First-principles data

a free-standing (001) film of 6 cation layers cut from polar orthorhombic (Pca21) ZrO2, polar axis c, with 1 × (O replaced by NH) on each face per 27 Å² cell, faces named by its polarization as cut by r2SCAN+rVV10 (remark: not checked against measurements; the film left that phase as it relaxed, and what it became depends on the search) → layer-resolved ECoN, cation layer 1 from the positive (P+) polar surface 4.9, layer-resolved ECoN, cation layer 2 from the positive (P+) polar surface 6.3, layer-resolved ECoN, cation layer 3 from the positive (P+) polar surface 6.5, layer-resolved ECoN, cation layer 4 from the positive (P+) polar surface 6.5, layer-resolved ECoN, cation layer 5 from the positive (P+) polar surface 6.3, layer-resolved ECoN, cation layer 6 from the positive (P+) polar surface 4.9